Computed values

Task: estimate the HSE06 ΔSCF on r²SCAN geometries result for O on N's site next to O on N's site in BN (F-43m) (charge 0, atom: O with 3 B at 1.53 to 1.54 Å, part of the defect) (remark: such values missed their lab check).
Answer: O 1s core-level binding energy shift relative to substitutional O on the N site in charge state +1 -1.69 eV